Computed values

Formula  Symmetry  System  Theory  Result  lab value
ReSi₈W₃  P4/mmm  -  r²SCAN  mean atomic volume 13.3 A^3/atom  -
Ca₂GeIr₂  C2/c  without spin polarization  r²SCAN  incompressibility 100 GPa  -
Br₆TeTl₂  I4/m  -  DD-RSH-CAM with spin-orbit coupling  theoretical DD-RSH-CAM direct–fundamental gap difference Eg,dir − Eg 0.20 eV  -
B₁₂Be₂Mg₅  R-3m  -  PBE  magnetic moment 0.00 Bohr magnetons per atom  -
alpha-quartz GeO₂  -  -  r²SCAN+rVV10  ΔEf -1.78 eV/atom  formation enthalpy -540.1 kJ/mol, or -1.8658 eV/atom (quartz form, 298 K)
CsO₄Pd₃  P4/mmm  -  r²SCAN  density ρ 5.41 g cm⁻³; cohesive energy of the solid 3.62 eV/atom  -
In₄K  I4/mmm  -  r²SCAN  density ρ 5.52 g cm⁻³; cohesive energy of the solid 2.34 eV/atom; N(EF) 0.24 per eV per atom  -
AlCo₂U₂  P4/mbm  -  r²SCAN  density ρ 12.01 g cm⁻³; formation energy ΔEcp relative to the most competing phases 117 meV/atom; cohesive energy of the solid 4.94 eV/atom; N(EF) 0.82 per eV per atom  density 11.85 g/cm³ (U3Si2 type, X-ray density)
NiPt₂Zn  P4/mmm  -  r²SCAN  magnetic moment 0.30 Bohr magnetons per atom  -
O₃PtSr  R-3  -  r²SCAN  magnetic moment 0.00 Bohr magnetons per atom  -
F₆PtYb  R-3  -  r²SCAN  magnetic moment 0.00 Bohr magnetons per atom  -
T2-Al₂C₂Mg  -  -  diffusion Monte Carlo on cohesion (with LDA's fixed nodes, against r²SCAN)  ΔE_coh (DMC − DFT) -0.08 eV/atom  -